According to r²SCAN, the (133) facet of orthorhombic La2Rh5B4 [Fmmm] has an E_vac − EF of 3.6 eV.
According to r²SCAN, the (100) facet of monoclinic Fe3CoGa [Cm] has a surface energy of 1.9 J m⁻².
According to r²SCAN, Hf6RuGa2 [P-62m] has a shear modulus G of 60 GPa and an E of 156 GPa.
According to derived from G0W0@HSE06, trigonal ordered Mg0.2Zn0.8Te [P3m1] has an Eg(G0W0) − Eg(HSE06) of 0.50 eV.
According to r²SCAN+U, monoclinic BaV10O17 [C2/c] has a formation energy per atom of -2.6 eV/atom.
At the the RPA on the spins' coupling (on r²SCAN+U's orbitals) level, orthorhombic Li3CrO4 [P2_12_12_1] (remark: too small to rank the orders) shows a FM stabilisation energy in the random-phase approximation (RPA) of -2 meV per magnetic atom.
At the diffusion Monte Carlo on cohesion (with LDA's fixed nodes) level, hexagonal Ba5Y2Al2ZrO13 [P6_3/mmc] shows a DMC cohesive energy of 6.37 eV/atom.
According to r²SCAN+rVV10, orthorhombic Sr(OH)2 [Pnma] has a bulk modulus K of 48 GPa.
According to r²SCAN+rVV10, kurnakovite (MgB3O3(OH)5·5H2O) has a bulk modulus K of 45 GPa.
At the r²SCAN level, cubic CuBC4N4 [P-43m] shows a V/N of 16 Å^3/atom.
According to r²SCAN+U+rVV10, FeTe3O7Cl [P21/c] has a calculated Eg^dir of 2.55 eV.
According to r²SCAN+rVV10, tetragonal Li2BaP2 [I4/mmm] has a calculated bandgap of 0.5 eV.
At the r²SCAN level, orthorhombic TaFeAs [Pnma] shows a formation energy per atom of -0.3 eV/atom.
According to r²SCAN, the (12-38) facet of rhombohedral Y4Mg3Tl [R-3m] has an E_vac − EF of 3.3 eV.
According to r²SCAN+rVV10, monoclinic Sr2ScF7 [P2_1/c] has a net magnetization of 0.0 Bohr magnetons per atom.
According to r²SCAN+rVV10, InTe [Fm-3m] (no spin) has a formation energy per atom of -0.4 eV/atom. In the lab, InTe (I4/mcm) shows a formation enthalpy of -17.2 kcal/mol (298 K).
According to PBEsol+DMFT at 600 K, paramagnetic, orthorhombic Sr3Fe2O5 [Immm] has a largest DMFT instantaneous local moment m_inst along the spin quantisation axis of 3.86 μB, a largest long-time local moment (z component, paramagnetic DMFT) of 3.80 μB and a PM-phase electronic gap within DMFT of 1.5 eV.
At the r²SCAN level, tetragonal CaPd5As2 [I4/mmm] shows a net magnetization of 0.0 Bohr magnetons per atom.
At the r²SCAN+U level, orthorhombic MgFe2O(PO4)2 [Pnma] shows a volumetric mass density of 3.57 g/cm³ and an energy relative to competing phases of 41 meV atom⁻¹.
According to r²SCAN, rhombohedral Al2O3 [R-3] has a net magnetization of 0.0 Bohr magnetons per atom.
At the r²SCAN+U level, orthorhombic CoSn2O5 [Cmcm] shows a V/N of 13 Å^3/atom.
At the r²SCAN level, the (118) facet of tetragonal LiAu7Al2 [I4/mmm] shows a surface energy of 0.9 J m⁻².
According to r²SCAN, cubic Ba3AlO [Pm-3m] has a volumetric mass density of 4.61 g/cm³, an E_coh of 3.71 eV/atom and a total DOS at the Fermi energy of 0.69 per eV per atom.
At the r²SCAN+U level, monoclinic Fe2O(SO4)2 [C2/m] shows a shear modulus G of 26 GPa and an E of 66 GPa.